IrCoCu2Al4 (Cmm2); DFT (PBE) (remark: without LO-TO splitting); ω_max(Γ) 499 1/cm
In2Al3BN6 (Cm); PET-MAD-S 1.6 (machine-learned potential) (remark: without LO-TO splitting); ω_max(Γ) 865 1/cm
rutile (TiO2); DFT (PBEsol) (remark: without LO-TO splitting); ω_max(Γ) 794 1/cm [experimental value: highest zone-centre phonon 826 cm⁻¹ (rutile, single crystal, B2g mode)]
LaSe (Fm-3m), on the lattice of LaS; DFT (PBE) (remark: without LO-TO splitting); ω_max(Γ) 215 1/cm